Simulation summary

Y2Sc3N5 [R-3m, no. 166], +0.5% (0001) biaxial strain by DFT (LDA) => strain normal to the (0001) plane -0.259 %